Calculated properties

DFT-r2SCAN predicts that In2Al3P5 in R3m has a conduction-band effective mass of 0.36 m₀.